| crystal | symmetry | system | theory | remark | result |
|---|---|---|---|---|---|
| cristobalite-like GeSe2 | I-42d, tetragonal | Cr-on-Ge substitution (CrGe), in the growth that favours it most, with chemical potentials relative to the elements of -2.11 eV for Cr and -0.9 eV for Ge | r²SCAN+rVV10 with HSE06 band edges | not checked against measurements | energy of formation for net charge +2 with the electron chemical potential at the VBM 1.48 eV; energy of formation for net charge +1 with the electron chemical potential at the VBM 1.00 eV; energy of formation for net charge 0 with the electron chemical potential at the VBM 1.28 eV; energy of formation for net charge -1 with the electron chemical potential at the VBM 2.49 eV; energy of formation for net charge -2 with the electron chemical potential at the VBM 4.56 eV; midgap formation energy 1.28 eV |
| amorphous Si3N4 with surface densities of 4.3 NH2 and 4.3 NH per nm² | - | reaction SiH2I2 → SiH2I* + I*, 1.16 nm² cell, gas at 10 Pa | transition-state theory on r²SCAN+rVV10 | this method missed its lab check on sticking probabilities; its edge-sharing tetrahedra may be unusually reactive; one patch of a glass that a learned potential made; the adsorbed molecule has a nearly broken bond; the slab has a lower form; with estimated vibrations | log10 of the frequency factor for reaction of the adsorbed molecule in s⁻¹ at 250 °C 11.7; log10 of the rate constant from the adsorbed state in s⁻¹ at 250 °C 2.8 |
| fragmentation of gaseous Si2H5Cl into SiH2Cl and SiH3⁻ upon electron capture | - | parent molecule: chlorodisilane | PBE0-D3(BJ)//ωB97X-D3(BJ) | not checked against measurements | thermochemical threshold Eth(0 K) 1.83 eV |
| SiBr4 adsorbed on OH-terminated amorphous HfO2 (6.7 OH nm⁻²) | - | coverage 0.84 per nm², reacted: split into SiBr3 (on O) and Br (on Hf), 1 Br-Si bond opened | r²SCAN+rVV10 | not checked against measurements; one small patch, and a learned potential made the glass; other products may be lower | reactive adsorption energy from the gas (negative if exothermic) -2.41 eV |